DFT results

Task: estimate the ωB97M-V//ωB97X-D3(BJ) result for the gas-phase ion-pair formation e⁻ + Si(NMe2)3(OEt) → Si(NMe2)2(OEt)⁺ + NMe2⁻ + e⁻ (remark: not checked against measurements).
Answer: thermochemical threshold energy at 0 K 9.02 eV

Task: estimate the r²SCAN+rVV10 result for a T-phase (P42/nmc) HfO2 (001) film with 6 layers of metal ions and vacuum on both sides (indexing cell: 3.6 × 3.6 × 5.2 Å, in-plane lattice: relaxed, reference area: as cut, surfaces: bare) (remark: not checked against measurements; the film left that phase as it relaxed, and what it became depends on the search).
Answer: spacing between cation layers 1 and 2 (counted from the surface, mean of both faces) 2.436 Å, spacing between cation layers 2 and 3 (counted from the surface, mean of both faces) 2.727 Å and spacing between cation layers 3 and 4 (counted from the surface, mean of both faces) 2.426 Å

Task: estimate the ωB97M-V//ωB97X-D3(BJ) result for gas-phase H⁺ formation via e⁻ + CF3CH=CHF → H⁺ + CF3CHCF + 2e⁻ (parent molecule: (E)-1,3,3,3-tetrafluoropropene).
Answer: thermochemical threshold energy at 0 K 18.33 eV

Q: What does RPBE on rescaled rev-vdW-DF2 geometries give for substitutional C at the Ni site 3.3 Å below the Ni/Si-terminated NiSi(010) surface (b < a < c setting, C relaxes off-site) (remark: the same calculation in rev-vdW-DF2 missed its lab check on pure metals)?
A: The substitution energy (C taken from gaseous CH4 minus 2 H2, Ni returned to ferromagnetic solid Ni) is 4.55 eV and the segregation energy (from the like site 5.0 Å deep, negative if this site is favored) is -0.24 eV.

Task: estimate the detailed balance with unit sticking on rev-vdW-DF2 result for Ru(cymene)(chd) adsorbed on Ru(10-15) (chd: 1,3-cyclohexadiene, cymene: p-cymene) (remark: this method missed its lab check on binding energies).
Answer: log10 of the desorption rate constant in s⁻¹ (200 °C) -42.0, log10 of the desorption rate constant in s⁻¹ (300 °C) -31.3 and log10 of the desorption rate constant in s⁻¹ (400 °C) -23.8

Q: What does r²SCAN+rVV10 give for a free-standing (100) film of 4 cation layers cut from non-polar orthorhombic (Pbcn) Hf0.5Zr0.5O2 (indexed on a 4.9 × 5.7 × 5.2 Å cell, Hf and Zr in alternate planes, bare) (remark: not checked against measurements; the k-mesh can miss a band edge)?
A: The ionisation energy (mean of both faces) is 7.57 eV, the electron affinity (mean of both faces) is 3.08 eV and the calculated band gap (counting any surface states) is 4.50 eV.

Q: What does r²SCAN give for an O vacancy plus 2 H near the a-SiO2/a-InGaZnO4 heterointerface, model 2 (z = 5.7 Å into amorphous SiO2, with z = 0 at interface 1) (remark: one site in one model; the passivant doesn't stay bonded at the defect; includes a wider rearrangement of the stack; its depth differs with its charge; not checked against measurements)?
A: The binding energy (positive if bound) relative to 2 separate atoms of interstitial H 5.0 Å into the amorphous SiO2 (Fermi level at the VBM of amorphous InGaZnO4) is -0.39 eV and the binding energy (positive if bound) relative to 2 separate atoms of interstitial H 5.0 Å into the amorphous SiO2 (Fermi level at mid-gap of amorphous InGaZnO4) is -0.39 eV.

Task: estimate the r²SCAN+rVV10 result for an unsupported (100) thin film of brookite-phase TiO2 with 6 cation layers (H2O adsorbed on both surfaces at 3 per 28 Å² each, indexed to lattice parameters 9.2, 5.4 and 5.1 Å) (remark: not checked against measurements; some molecules are loosely bound and turn easily; sensitive to the arrangement of H; the k-mesh can miss a band edge).
Answer: ionisation energy (mean of both faces) 6.92 eV, electron affinity (mean of both faces) 4.22 eV and calculated band gap (counting any surface states) 2.69 eV

Q: What does r²SCAN+rVV10 give for the removal of one surface atom as GeO(g) on O-adsorbed Ge(100) (θ = 3.1 O/nm², clean starting surface: p(2×2), buckled dimers) (periodic surface cell, 1.28 nm² in area) (remark: not checked against measurements; a rebuilt layer, which a real surface needn't reach; an upper bound)?
A: The removal energy (at the easiest site found, with any ligands taken from the surface) is 2.72 eV.

Task: estimate the HSE06 (partly with r²SCAN force constants) + T-matrix and Boltzmann transport result for Te on C's site in 4H-SiC (P63mc) (4H polytype, quasi-cubic (k) C site, charge +2, no free-carrier scattering, 1e20 defects/cm³, averaged over directions) (remark: the same calculation in r2SCAN missed its lab check on dopants that give free carriers; the defect's scattering is probably a little low; from a small supercell, whose images affect the defect strongly).
Answer: reduction of the lattice thermal conductivity at 300 K 69 % and added thermal resistivity at 300 K 4.8 m K/kW

Task: estimate the r²SCAN result for a hydrogen interstitial defect neighboring a gallium substitutional in diamond cubic Si (charge 0, Cs symmetry, local vibrational mode: the 2nd highest of 2) (remark: less sure, as it changed much in a smaller cell).
Answer: share of the mode's kinetic energy (on the defect's H) 0.25, share of the mode's kinetic energy (on a Si 1.50 Å from the defect's H) 0.22, share of the mode's kinetic energy (on a nearby Si) 0.15 and angle of the motion from a ⟨111⟩ direction (for the defect's H) 26 degrees

Q: What does r²SCAN + a Boltzmann size-effect model give for Ta2AlC MAX phase (grain-boundary-free, perfectly rough surfaces (p = 0), orientationally averaged) (remark: not checked against measurements; its bulk resistivity comes from a calculation that missed its lab check)?
A: The thin-film resistivity at 295 K (5 nm thick) is 47.8 μΩ cm, the thin-film resistivity at 295 K (10 nm thick) is 36.0 μΩ cm, the thin-film resistivity at 295 K (20 nm thick) is 29.6 μΩ cm and the thin-film resistivity at 295 K (50 nm thick) is 25.8 μΩ cm.